DFT results

Q: What does r2SCAN meta-GGA give for C15 LuAl2?
A: The V/N is 19 A^3/atom.

Q: What does DFT (PBE) give for Zn2STe in P3m1?
A: The V/N is 25 A^3/atom.

Task: estimate the DFT (PBEsol) result for MgZnO2 in P-4m2, No. 115 (+1.6% biaxial strain in the (100) plane).
Answer: V/N 12 A^3/atom

Q: What does DFT (PBEsol) give for RuMo in P-3m1, No. 164?
A: The V/N is 14 A^3/atom.